Compound & Space group & System & Functional & Remark & Volume [Å³/atom] \\
\hline
Pb3ZrO5 & I4/mcm & at 6 GPa & SevenNet-l3i5 (machine-learned potential) & - & 15.7 \\
rhombohedral ZrSi4C3Ge2 & R3m & at 9 GPa & r2SCAN+rVV10 & doubtful: the cells may differ in a second way, such as a distortion that only some of them made, so their differences needn't come from the stated change & 13.2 \\